Calculated properties

rev-vdW-DF2 predicts that CH₃NH₂ adsorbed on the Ru(101̄5) surface (remark: this method missed its lab check on binding energies) has a Gibbs free energy change on adsorption (harmonic) at 200 °C and 10 Pa of -0.34 eV, a Gibbs free energy change on adsorption (harmonic) at 300 °C and 10 Pa of -0.10 eV and a Gibbs free energy change on adsorption (harmonic) at 400 °C and 10 Pa of 0.14 eV.
PBE0-D3(BJ)//ωB97X-D3(BJ) gives the gas-phase reaction MoOCl4 + Si(OSiH3)3 → MoOCl3 + SiCl(OSiH3)3 (second reactant: a molecular model of an E′ centre, which is a threefold Si with an unpaired electron; surface modeled: silica) (remark: not checked against measurements) a ΔH_rxn at 298 K of -289.0 kJ/mol.
optB88-vdW//rev-vdW-DF2 predicts that CH₂CHCCH* → CH₂CHCC* + H* on Mo(110) (remark: the same calculation in rev-vdW-DF2 missed its lab check) has a forward activation barrier from the adsorbed reactant of 1.18 eV and an E_TS relative to the gas-phase reactant of -3.46 eV.
detailed balance with unit sticking on optB88-vdW//rev-vdW-DF2 gives CH₃N(CH₃)CHO adsorbed on the Cu(111) surface (remark: the same calculation in rev-vdW-DF2 missed its lab check on binding energies) a log10 of the thermal desorption rate constant k_des in s⁻¹ at 200 °C of 9.4, a log10 of the thermal desorption rate constant k_des in s⁻¹ at 300 °C of 10.6 and a log10 of the thermal desorption rate constant k_des in s⁻¹ at 400 °C of 11.4.
GGA-PBEsol predicts that the band of the umbrella of CH3 bonded to C (mixed with the wag of CH2 bonded to C and N; 4 modes per cell) at the reacting site before the step O-H* + O-Hf(NEtMe)3* → (O)2Hf(NEtMe)2* + HNEtMe (earlier: Hf(NEtMe)4 binds at O-H and loses NEtMe as HNEtMe) on OH-terminated amorphous SiO₂ (4.1 OH nm⁻²) (A_cell = 1.5 nm²) (remark: such values missed their lab check in r2SCAN+rVV10; one small patch, and a learned potential made the glass) has a harmonic vibrational frequency (intensity-weighted average) of 1338 cm^-1.
ωB97M-V//ωB97X-D3(BJ) gives the gas-phase dissociative electron attachment e⁻ + TeH(OSiMe3) → Te(OSiMe3) + H⁻ (remark: not checked against measurements) a thermochemical threshold at 0 K of 1.80 eV.
transition-state theory on rev-vdW-DF2//r2SCAN+rVV10 (no better than guessing on published processes) predicts that the initial uptake of PCl3 with no inhibitor on bare Si0.5Ge0.5(100), with buckled dimers (p(2×2)) versus amorphous SiO2 with 4.1 OH per nm² (partial pressure of the precursor: 10 Pa) (remark: this method missed its lab check on sticking probabilities; first steps on ideal surfaces, not a film's selectivity; one patch of a glass that a learned potential made; the limits are for a further step that takes 1 s or no time; the slab has a lower form; this approach missed its lab check on selectivity; uptake on bare SiGe may be too high) has a lower bound on log10 of the ratio of the uptake rate on bare SiGe to that on SiO₂ at 600 °C of 5.9 and a log10 uptake rate ratio (bare SiGe over SiO₂, 600 °C, upper bound) of 8.3.
PBE0-D3(BJ)//ωB97X-D3(BJ) gives the H-loss channel forming ZnBr⁻ in DEA to gaseous ZnHBr (remark: not checked against measurements) a thermochemical threshold at 0 K of 1.04 eV.
HSE06 on r2SCAN+rVV10 geometries predicts that TiO₂ in the anatase structure ((001) film at 50% of the full misfit strain on SrVO₃, space group I41/amd) (remark: not checked against measurements) has a calculated bandgap energy of 3.63 eV.
scalar-relativistic MP2 gives the aluminum–chlorine neutral-atom pair in isolation (pair energy minus the sum of the isolated-atom energies, lowest state found) (remark: not checked against measurements) an interaction energy ΔE_int at 0.125 Å of 11140.4 eV, an interaction energy ΔE_int at 0.15 Å of 8161.1 eV, an interaction energy ΔE_int at 0.2 Å of 4739.1 eV, an interaction energy ΔE_int at 0.25 Å of 2978.2 eV, an interaction energy ΔE_int at 0.3 Å of 2006.8 eV and an interaction energy ΔE_int at 0.35 Å of 1438.6 eV.
r²SCAN predicts that an O atom (bonded to 1 In and 2 Ga; 3.10 Å from the defect) at an O vacancy (charge 0; the missing O was bonded to 3 In and 1 Ga; nearest metals In at 1.5 Å, In at 2.1 Å, In at 2.4 Å, Ga at 2.8 Å and In at 3.7 Å) in a-InGaZnO₄ model prepared by cooling at 270 K/ps (remark: not checked against measurements; a learned potential made the glass; with the core hole its sign may differ) has an O 1s BE shift (initial state only) vs. mean O BE of the defect-free film of 0.26 eV and a defect-induced initial-state shift in the O 1s binding energy of the same atom of -0.01 eV.
ωB97M-V//ωB97X-D3(BJ) predicts that the exit-channel complex of the gas-phase TaF₅ + SiH₂I₂ → TaF₄I + SiH₂FI ligand exchange (spin singlet) (remark: not checked against measurements) has an enthalpy at 298 K with respect to the infinitely separated reactants of -38.2 kJ/mol.
LAK ΔSCF on r2SCAN geometries predicts that an O atom (neighbours Ga at 1.80 Å (which has 4 O), Ga at 1.97 Å (5 O), In at 2.16 Å (6 O), In at 2.30 Å (5 O); 2.64 Å from the defect) at interstitial H (charge -1; as H on metal; nearest metals In at 1.9 Å, In at 1.9 Å, Ga at 2.7 Å, Ga at 2.8 Å and Ga at 3.3 Å) in non-crystalline In-Ga oxide of metal composition In:Ga = 1:2 (remark: not checked against measurements; a learned potential made the glass; usually not the lowest form at this charge; without the cell's charged background, about 0.2 eV higher per unit of positive charge) has a ΔBE(O 1s) relative to the O mean in the defect-free film of 0.48 eV.
LAK on r2SCAN geometries gives a Zn atom (bonded to 4 O at 1.90 to 2.10 Å) in non-crystalline In-Zn oxide of metal composition In:Zn = 1:2 (quenched, defect-free, sample ID 2) (remark: such values missed their lab check; a learned potential made the glass) a ⁶⁷Zn NMR quadrupolar coupling parameter C_Q of -18.0 MHz.
r2SCAN on r2SCAN+rVV10 geometries predicts that the reaction B-N + NH3 → B-NH2 + H-N of one molecule with one B-N bond in amorphous SiBCN with 8 at.% H (Si₂₈B₂₄N₅₄C₈H₁₀ model) (at a 1.45 Å bond chosen as representative, where the B under attack is bound to 2 N and 1 C and the departing N to 1 B and 2 Si, that N having back bonds at 104° and 116° to the bond) (remark: barely checked against measurements; the glass is a bond-switching model; other bonds change too; this glass's gap and easiest reactions may be those of defects; probably about 0.2 eV too low, to judge by coupled cluster on molecules; includes the molecule's move from another atom, where it may react more easily; the attacked bond doesn't fully break) has an activation energy relative to the molecule's lowest-energy state next to the bond of 3.54 eV.
optB88-vdW//r2SCAN+rVV10 predicts that MoCl5 adsorbed on a full inhibitor layer of hexafluoroacetylacetone (enol) (bound by Hhfac + NH2* → C5HO2F6* + NH3; 1.7 per nm²), less one molecule per cell, on non-crystalline Si₃N₄ with 4.3 surface NH₂ and 4.3 surface NH per square nanometer (slab cell with a surface area of 1.16 nm²) (remark: not checked against measurements; one patch of a glass that a learned potential made; the slab has a lower form) has an energy of molecular adsorption, with negative values meaning bound of -1.33 eV.
rev-vdW-DF2 predicts that β′-MoO₃ (P2₁/c, no. 14) has a minimum Mo-O distance of 1.746 Å and a nearest-neighbour O-O distance of 2.635 Å.
DFT-LDA predicts that polar orthorhombic (Pca21) Hf0.5Zr0.5O2 with Ge on 3.12% of the cation sites and uncompensated vacancies on 3.12% of the O sites (stress-free, one quasi-random Zr16Hf15GeO62 cell, single domain, axis 1 the long one and 3 along the polarization as counted from fluorite) (remark: not checked against measurements) has an elastic constant C11 of 382 GPa, an elastic constant C22 of 365 GPa, an elastic constant C33 of 347 GPa, an elastic constant C23 of 123 GPa, an elastic constant C13 of 122 GPa and an elastic constant C12 of 155 GPa.
PBEsol + Boltzmann transport with a constant relaxation time gives L12 AlPt₃ (r2SCAN-optimized geometry) (remark: the same calculation in r2SCAN missed its lab check on Hall coefficients for a constant mean free path; the lattice has imaginary phonons at 295 K in one or more functionals) an ordinary low-field Hall coefficient R_H at 295 K (negative for electrons) of 1.63 ×10⁻¹⁰ m³/C.
PBE0-D3(BJ) on r2SCAN+rVV10 geometries gives one H2 molecule in OSG (SiCOH) with one methyl group per Si atom (modeled as Si₂₂C₂₂O₃₃H₆₆) (remark: not checked against measurements; the glass is a bond-switching model) a solution energy E_sol at the lowest-energy site (gas-phase reference, negative = bound, median over 5 simulation cells) of -0.12 eV.
r²SCAN predicts that a Ga atom (bonded to 4 O; 3.79 Å from the defect) at an O vacancy holding one H (charge +1; as H on metal; the missing O was bonded to 2 Ga and 2 Zn; nearest metals Ga at 1.8 Å, Zn at 2.0 Å, Ga at 2.5 Å, Zn at 2.7 Å and Zn at 2.9 Å) in amorphous Ga-Zn oxide (Ga:Zn = 1:1) (remark: such values missed their lab check; a learned potential made the glass; the sign means little, as η is near 1) has a ⁷¹Ga NMR quadrupolar coupling parameter C_Q of 11.2 MHz and an asymmetry parameter η of the electric field gradient tensor of 1.
RPBE gives the La adatom on Al/La-terminated C15 Al2La(111) (top atoms shifted to the lowest form found in the cut's own cell) (remark: not checked against measurements) an effective formation energy, measured from the perfectly stoichiometric bulk crystal at 300 °C of 0.04 eV.
r²SCAN predicts that LiTaO3 (R3c) (LiNbO3-type structure, in compression along [10-10], other stresses relaxed) (remark: past the first instability in r2SCAN) has a transverse strain ε_⊥ orthogonal to [1̄21̄0] and the load under an applied compressive strain of 18% of 6.2 %, a transverse strain ε_⊥ orthogonal to [1̄21̄0] and the load under an applied compressive strain of 20% of 7.1 %, a transverse strain ε_⊥ orthogonal to [1̄21̄0] and the load under an applied compressive strain of 21% of 7.7 % and a transverse strain ε_⊥ orthogonal to [1̄21̄0] and the load under an applied compressive strain of 21.5% of 7.9 %.
HISS gives an O dangling bond (backed by two Hf) with added H near the interface of amorphous HfO2 on monolayer WSe2 (1.0 Å into the amorphous HfO2 from interface 2) (remark: one site in one model; a lower structure may be missing; not checked against measurements) a passivation reaction energy (negative if exothermic) exchanging atoms with H2 molecules (Fermi level at mid-gap of monolayer WSe2) of -0.95 eV.